Computed values

Crystal	Space group	System	Functional	Remark	Result
the gas-phase dissociative ionization e⁻ + Si(O)Me2 → SiMe2 + O⁺ + 2 e⁻	-	-	B2GP-PLYP-D3(BJ)//ωB97X-D3(BJ)	not checked against measurements	thermochemical threshold energy at 0 K 20.25 eV
Al(CH₃CH(CH₂)CH₃)2(Cp)* → Al(CH₃CH(CH₂)CH₃)(Cp)* + CH₃CH(CH₂)CH₃* on the Al/Ni-terminated NiAl(110) surface	-	-	RPBE//rev-vdW-DF2	this method puts whole depositions too far uphill	reaction energy (each species adsorbed separately) -0.36 eV
AuAl2	Fm-3m	cleavage on the (100) plane, fluorite-type structure, with a stepped cut in a cell of 4.25 × 8.49 Å	PBEsol on rescaled r²SCAN geometries	not checked against measurements	relaxed work of separation (both faces together, for the lowest structure found in r2SCAN) 3.15 J/m²
N_Se in free-standing puckered monolayer GeSe	-	-	HSE	such sites, shapes and spins missed their lab check	net spin moment (charge +1) 0.0 μB; distance from the N atom to its nearest neighbour, Ge (charge +1) 1.75 Å; Bader charge of the N atom (charge +1) -1.51 e; net spin moment (charge 0) 1 μB; distance from the N atom to its nearest neighbour, Ge (charge 0) 1.84 Å; Bader charge of the N atom (charge 0) -1.56 e
Ru(0001) surface covered by a quarter monolayer of oxygen on hcp sites in a (2×2) pattern	-	reaction H2 → H* + H* (on the surface's metal atoms), 1.01 nm² of surface per supercell	RPBE//r²SCAN+rVV10	r2SCAN+rVV10 missed its lab check on barriers	activation barrier (from the adsorbed state) 0.12 eV; transition-state energy (relative to the separated reactants) -0.13 eV
single interstitial Ba atom in a-Si₃N₄	-	+2 charge state, Fermi level at the middle of the gap, averaged over supercells using the most stable site in each	r²SCAN	not checked against measurements; a learned potential made the glass; the guest binds to a flaw of the glass in some cells	solution energy (against bulk Ba) -0.74 eV; solution energy (against a free Ba atom) -2.75 eV
Zn₁₁Y₃	Immm	r2SCAN-optimized geometry with lattice parameters a < b < c	LAK + Boltzmann transport with a constant mean free path	the same calculation in r2SCAN missed its lab check	apparent carrier density from the size of the mean Hall coefficient at 295 K 3.26 ×10²² cm⁻³; Hall mobility at 295 K per nm of mean free path 1.17 cm²/(V s)
N₂* → 2 N* on NH-precovered Ir(111) (3.9 NH/nm²)	-	slab area 1.03 × 10⁻¹⁴ cm² per cell	harmonic transition-state theory on RPBE//rev-vdW-DF2	the barrier may be far too high, as the path may not begin at the reactant's lowest pose; counts from the reactant's rearranged layer; the top may be too high, as its layer is in a higher form than the reactant's; the search may have missed a lower arrangement of the layer	log10 of the reaction probability per collision from the gas (300 °C, if the layer doesn't block it) -31.0